[GGA-PBEsol] Ti72Si18C10 in the amorphous state, melt-quenched (remark: a learned potential made the glass): typical distance from C to the nearest C = 3.34 Å, typical distance from C to the nearest Si = 3.25 Å, typical distance from C to the nearest Ti = 2.06 Å, typical distance from Si to the nearest Si = 3.03 Å, typical distance from Si to the nearest Ti = 2.51 Å, typical distance from Ti to the nearest Ti = 2.68 Å